| Compound | Space group | Case | Method | Remark | Result |
|---|---|---|---|---|---|
| Se8S | C2 | (010) surface | r2SCAN+rVV10 | - | surface energy 0.2 J/m2 |
| V6SiC3 | P21/m | - | r2SCAN, quasi-harmonic to first order | - | mean linear thermal expansion at 300 K by r2SCAN 6.0 10⁻⁶/K; mean linear thermal expansion from 300 to 1000 K by r2SCAN 7.3 10⁻⁶/K; mean Grüneisen parameter at 300 K by r2SCAN 1.44; thermal pressure coefficient at 300 K by r2SCAN 4.24 MPa/K |
| BiTe4I | P3m1 | temperature: 600, bands: hse06, carriers: holes, doping: 19 | strained cells' levels (r2SCAN, without spin-orbit coupling) | - | holes' deformation potential 2.4 eV |
| Mg3GeSbN5 | P21 | - | Meep, on r2SCAN+rVV10 with the gap of HSE06 | - | wire-grid extinction ratio at 193 nm 26.7 dB; wire-grid transmittance at 193 nm 26 % |
| Na4ZnO3 | Cc | - | r²SCAN | - | bulk modulus 52 GPa |
| Zn2Si7P2S | P-4m2 | - | HSE | - | calculated band gap 0.8 eV |
| LiPdGa | P3m1 | (0001) surface | r²SCAN | - | surface energy 0.6 J/m2 |
| CaAgO2 (calcium silver oxide) | Cmce | - | r²SCAN | - | shear modulus 45 GPa; Young's modulus 118 GPa |
| La5GaSe4 (lanthanum gallium selenide) | I4/m | - | r2SCAN+rVV10 | - | net moment 0.0 μB/atom |
| Bi5V3O15 (bismuth vanadium oxide) | P1 | - | r2SCAN+U | - | bulk modulus 60 GPa |
| Te4I | R-3m | (02-21) surface | r2SCAN+rVV10 | perhaps lowered by a distortion | surface energy 0.2 J/m2 |
| B3O3N | R32 | - | HSE | - | volume 22 Å³/atom |
| Mn3Co8Si5 | Pm-3m | - | GGA-PBEsol | - | mean spin polarisation of a current that phonons alone scatter 100 %; largest spin polarisation along any direction of a current that phonons alone scatter 100 %; size of the mean spin polarisation of a current that phonons alone scatter 100 %; phonon-limited resistivity at 300 K along the best direction 16.73 μΩ cm |
| MgCd3Sb2As6 | P1 | (1-10) surface | r2SCAN+rVV10 | - | surface energy 0.6 J/m2 |
| Nb2RuB2 (niobium ruthenium boride) | P4/mnc | - | HSE | - | net moment 0.0 μB/atom |
| GaSi4C4N | R3m | - | HSEsol | - | volume 10 Å³/atom |